- gallium arsenide, (110) film, ca. 8 Å thick: r2SCAN meta-GGA VBM depth below vacuum 5.27 eV
- AlGaIn2O6 (space group P-6m2), P_{O} defect (next to 3 Al), substituted fraction x = 1/18: DFT (PBE) unit-cell edge length a 3.413 Å, lattice constant c 12.06 Å, mean distance between the dopant and its 3 nearest neighbours 2.284 Å, per-atom volume change ΔV/V0 4.561 %
- NiWSi (space group Amm2): DFT-LDA average DOS within approximately ±0.4 eV of the Fermi level 0.592 states/eV per atom
- fcc iridium, neutral C_{i} defect, 27-atom host supercell: LAK average DOS within approximately ±0.4 eV of the Fermi level 0.863 states/eV per atom
- ZnCu3Mg2 (space group R-3m), neutral Vac_{Cu} defect, 24-atom host supercell: DFT-LDA (remark: doubtful: the average over energy may be far from the value at the Fermi level itself, and can even change the other way) average DOS within approximately ±0.4 eV of the Fermi level 0.370 states/eV per atom
- rock-salt indium nitride, (110) surface, 8.2 Å thick: r2SCAN meta-GGA WF 4.47 eV
- WSeTe, Bi_{W} defect in a sheet, substituted fraction x = 1/12: r2SCAN meta-GGA unit-cell edge length a 3.516 Å, b-axis lattice constant 6.058 Å, height difference Δz between the highest and lowest atoms 3.834 Å, mean distance between the dopant and its 6 nearest neighbours 2.927 Å, ΔA_atom/A_atom 4.757 %
- TiSi3O8 (space group Immm): PBE0 calculated band gap 4.41 eV